| Compound | Case | Method | Remark | Vacuum-level difference ΔE_vac between the two sides (absolute value) [eV] |
|---|---|---|---|---|
| isolated slab with 8 metal-atom layers built from bulk ferroelectric Pca21 HfO2 in the (110) orientation | polar axis c, with 1 HCl taken up on each face per 36 Å² cell | r²SCAN on r²SCAN+rVV10 geometries | not checked against measurements; sensitive to the arrangement of H | 0.00 |
| slab model of the tetragonal ZrO2 (112) surface (P42/nmc, free-standing, 8 cation layers) | indexed on a 3.6 × 3.6 × 5.2 Å cell, with 2 H2O taken up on each face per 37 Å² cell | LDA on r²SCAN+rVV10 geometries | not checked against measurements; it may have no barrier to the lower form; sensitive to the arrangement of H; only metastable | 0.00 |